{"compound": "CsVN2", "space_group": "Immm", "system": "(110) surface", "method": "DFT-r2SCAN", "VBM depth below vacuum [eV]": 3.53}
{"compound": "Rh6VO4(PO4)5", "space_group": "C2", "method": "DFT-r2SCAN", "shear elastic modulus [GPa]": 68, "E-modulus [GPa]": 172}
{"compound": "orthorhombic KNaPtO2 (potassium sodium platinum oxide)", "space_group": "Pmmn", "method": "DFT-HSE06", "calculated VBM–CBM gap [eV]": 2.76}
{"compound": "orthorhombic NaCuO2 (sodium copper oxide)", "space_group": "Cmcm", "system": "temperature: 300", "method": "Boltzmann equation in r2SCAN+U", "Tr(κ_ph)/3 at 300 K from the phonon Boltzmann equation at the r2SCAN+U level [W/m-K]": 13.03, "lowest directional κ_L at 300 K (r²SCAN+U) [W/m-K]": 4.12, "r2SCAN+U anisotropy ratio (max/min) of the lattice thermal conductivity at 300 K": 7.4, "average frequency-normalised phonon broadening at 300 K at the r2SCAN+U level [%]": 1.9, "relative contribution of phonon coherences to the lattice thermal conductivity at 300 K (BTE, r2SCAN+U) [%]": 3.95}
{"compound": "1T-NiTe2", "space_group": "P-3m1", "method": "r2SCAN+rVV10", "formation energy per atom [eV/atom]": -0.24, "observed": "formation enthalpy = -21 kcal/mol, or -0.304 eV/atom (298 K)"}
{"compound": "orthorhombic BaIn2O4 (barium indium oxide)", "space_group": "Pna21", "method": "r2SCANh", "net spin moment [μ_B/atom]": 0.00}
{"compound": "orthorhombic ScTi4ZnB4N", "space_group": "Pmmm", "method": "DFT-r2SCAN", "density [g cm⁻³]": 4.92, "E_compound − E_competing phases [meV per atom]": 30, "E_coh [eV/atom]": 5.94, "electronic DOS g(E_F) [per eV per atom]": 0.33}
{"compound": "tetragonal SbOF", "space_group": "P4/nmm", "method": "r2SCAN+rVV10", "net spin moment [μ_B/atom]": 0.00}
{"compound": "trigonal TmGeO", "space_group": "P-3m1", "method": "DFT-r2SCAN", "density [g cm⁻³]": 8.44, "E_compound − E_competing phases [meV per atom]": 32}
{"compound": "orthorhombic CsBa4SrTa3Nb3O18", "space_group": "Pmm2", "method": "DFT-r2SCAN", "spectral width of the transparent region above the lowest plasmon frequency [eV]": 2.64, "photon-energy span of the hyperbolic band [eV]": 0.00, "CIE 1976 a,b chroma": 68, "CIELAB L*": 41, "color coordinate a*": 64, "colour coordinate b*": 24}
{"compound": "orthorhombic Hf(CN2)2", "space_group": "Pnnm", "method": "DD-r2SCANH with spin-orbit coupling", "calculated VBM–CBM gap [eV]": 4.21}
{"compound": "rhombohedral HgGeF6", "space_group": "R-3", "method": "DFT-r2SCAN", "density [g cm⁻³]": 6.00, "E_compound − E_competing phases [meV per atom]": -90, "E_coh [eV/atom]": 3.48}
{"compound": "tetragonal NbCd4 intermetallic", "space_group": "I4/mmm", "method": "DFT-r2SCAN", "transport spin polarisation P_t (negative for minority spin) [%]": 0.00, "smallest principal value of the plasma frequency tensor [eV]": 4.94, "free-carrier plasma frequency along the direction where it is highest [eV]": 5.35, "electron mean free path–resistivity product λρ_0 [10⁻¹⁶ Ω m²]": 14.4, "resistivity times electron mean free path along the axis where the product is smallest [10⁻¹⁶ Ω m²]": 14.3, "resistivity–mean free path product along the least favorable axis [10⁻¹⁶ Ω m²]": 14.6}
{"compound": "monoclinic Sc4Co2Cd2In3 intermetallic", "space_group": "P2/m", "method": "DFT-r2SCAN", "remark": "the magnetic order is undecided", "site magnetic moment (max.) [μB]": 1.25, "spontaneous magnetization [T]": 0.06, "magnitude of the spin polarisation of the Fermi-level density of states [%]": 4, "E(lowest non-FM order) − E(FM) [meV per magnetic atom]": 0.0}
{"compound": "As2TeS2", "space_group": "P21", "method": "r2SCAN+rVV10", "density [g cm⁻³]": 4.28, "E_compound − E_competing phases [meV per atom]": 22, "E_coh [eV/atom]": 3.06}
{"compound": "Sc4O5", "space_group": "I4/m", "system": "spin-orbit: if heavy", "method": "DFT-r2SCAN", "r2SCAN resistivity of a square wire of width 8 nm at 300 K, including any spin-orbit correction [micro-ohm cm]": 30.1}